Simulation summary

uncharged aqueous species [Sn(C6H6O7)(OH)2(H2O)2], distorted octahedral, singlet, ligand bound by 1 alcohol O and 1 carboxyl O, protonated at carboxyl O ×2; ligand, in any protonation state: citrate by ωB97M-V/SMD//B3LYP-D4 with no outer waters => Wiberg bond order from Sn to the ligand's alcohol O 0.50, Wiberg bond order from Sn to the ligand's carboxyl O 0.42, lowest Wiberg bond order from Sn to hydroxide 0.63, highest Wiberg bond order from Sn to hydroxide 0.66, lowest Wiberg bond order from Sn to water 0.31, highest Wiberg bond order from Sn to water 0.32